Simulation summary

With LDA, we obtain for the (010) surface plane of NaBH$_{3}$ in #2 (film 12.7 angstroms in thickness) (remark: doubtful: it includes the strain energy of another functional's geometry) a surface formation energy of 0.36 J m-2. With PBEsol, we obtain for the (100) surface plane of Hg$_{2}$SnSiAs$_{4}$ in #82 (film 12.0 angstroms in thickness) a surface formation energy of 0.52 J m-2. Calculations on the (10$\bar{1}$0) surface plane of Mg$_{2}$Ag$_{3}$In in #164 (film 16.2 angstroms in thickness) with r2SCAN yield a surface formation energy of 0.90 J m-2. With r2SCAN, we obtain for the (100) surface plane of Au$_{4}$Cu$_{3}$ in #139 (film 4.4 angstroms in thickness) a surface formation energy of 1.33 J m-2. Calculations on the (100) surface of BPSe4 in I-4 (8.4 Å film) with TM yield a surface formation energy of 0.57 J m-2. With r2SCAN+SOC, we obtain for the (001) surface plane of Ti$_{5}$Ru$_{6}$Al in #71 (film 12.9 angstroms in thickness) (remark: doubtful: it includes the strain energy of another functional's geometry) a surface formation energy of 2.92 J m-2. With WC, we obtain for the (10$\bar{1}$0) surface plane of Co$_{3}$Pd in #194 (film 8.9 angstroms in thickness) (remark: doubtful: it includes the strain energy of another functional's geometry) a surface formation energy of 2.19 J m-2. Calculations on the (100) surface plane of high-pressure UO$_{3}$ (film 7.8 angstroms in thickness) with r2SCAN yield a surface formation energy of 0.70 J m-2. With PBEsol+D3(BJ), we obtain for the (100) surface plane of AlSb in #136 (film 7.5 angstroms in thickness) (remark: doubtful: it includes the strain energy of another functional's geometry) a surface formation energy of 0.36 J m-2. With LDA, we obtain for the (010) surface of Rb2LiVS4 in Fddd (9.8 Å film) (remark: doubtful: it includes the strain energy of another functional's geometry) a surface formation energy of 0.32 J m-2. With HSE06, we obtain for the (100) surface plane of Ru$_{3}$RhAl$_{4}$ in #139 (film 8.4 angstroms in thickness) (remark: doubtful: it includes the strain energy of another functional's geometry) a surface formation energy of 2.48 J m-2. With r2SCAN+D3(BJ), we obtain for the (100) surface of PtSbSe in Pmn21 (10.2 Å film) a surface formation energy of 0.93 J m-2. Calculations on the (11$\bar{2}$0) surface plane of SrMg$_{2}$Zn$_{2}$In$_{2}$ in #166 (film 4.6 angstroms in thickness) with PET-MAD-S 1.6 (machine-learned potential) yield a surface formation energy of 0.68 J m-2. With PBEsol, we obtain for the (110) surface of CoV in Pm-3m (6.1 Å film) a surface formation energy of 2.43 J m-2. With HSE06, we obtain for the (100) surface plane of Zr$_{2}$Pt$_{2}$Ga in #15 (film 8.8 angstroms in thickness) (remark: doubtful: it includes the strain energy of another functional's geometry) a surface formation energy of 1.97 J m-2. With BEEF-vdW, we obtain for the (11-20) surface of Tl2MnSnCl6 in R-3 (14.8 Å film) (remark: not the ground state; doubtful: it includes the strain energy of another functional's geometry) a surface formation energy of 0.17 J m-2.